Computed values

Crystal & Space group & Case & Functional & Remark & Result & lab value \\
\hline
In2PSb & P-4m2 & - & DFT (LDA) & - & incompressibility 57 GPa & - \\
AlB$_{3}$N$_{4}$ & Pmm2 & at 4.5 GPa & PBE+D3 & - & calculated band gap 2.20 eV & - \\
CuNi & I4$_{1}$/amd & +2.25% biaxial strain in the (001) plane, other dimensions held & MACE-MPA-0 (machine-learned potential) & - & strain energy 11.19 meV per atom; mean in-plane stress (negative in compression) 6.652 GPa & - \\
HfNbNO3 & P21 & - & DFT-r2SCAN & doubtful & m$_{e}$* 1.92 m₀ & - \\
V$_{2}$InAgO$_{6}$ & P4/mmm & - & PBE+U & - & electronic density of states near the Fermi level (within about 0.2 eV) 0.268 states/eV per atom; spin polarization ratio near the Fermi energy 63.74 % & - \\
double perovskite La2CrFeO6 & R-3 & -3% uniaxial strain along [1-100] & DFT-PBEsol & - & cell volume per atom 11.5 Å³ per atom & - \\
NbTaNa$_{2}$O$_{6}$ & R$\bar{3}$ & -1% uniaxial strain along [0001] & DFT-PBE & - & length of lattice vector a 5.563 Å; lattice constant c 13.58 Å; density ρ 5.690 g/cc; avg. NN distance r$_{NN}$ 2.083 Å; shortest center-to-vertex distance in the Ta coordination polyhedron 1.994 Å; longest center-to-vertex distance in the Ta coordination polyhedron 1.994 Å & - \\
ordered Mg$_{0.5}$Cd$_{0.5}$Se & P6$_{3}$mc & - & DFT-PBEsol & - & calculated band gap 1.28 eV & - \\
MnBi2Te4 & - & sheet, +3% biaxial strain in its plane & DFT-PBE & - & largest single-site spin moment (m$_{max}$) 4.097 μ_B & - \\
HfGeSi$_{2}$O$_{8}$ & Cmm2 & - & MACE-MPA-0 (machine-learned potential) & without LO-TO splitting & highest phonon wavenumber at q = 0 (without LO–TO splitting) 894 1/cm & - \\
4H-Cu & P63/mmc & - & DFT-PBE & without LO-TO splitting & highest phonon wavenumber at q = 0 (without LO–TO splitting) 237 1/cm & - \\
tantalum metal (Ta) & Im$\bar{3}$m & +1.6% uniaxial strain along [110] & DFT-r2SCAN & - & density ρ 16.51 g/cc; avg. NN distance r$_{NN}$ 2.851 Å; shortest center-to-vertex distance in the Ta coordination polyhedron 2.851 Å; longest center-to-vertex distance in the Ta coordination polyhedron 2.890 Å; average transverse strain -0.514 % & unstrained Ta (bcc, Im-3m): density = 16654 kg/m³ (293 K) \\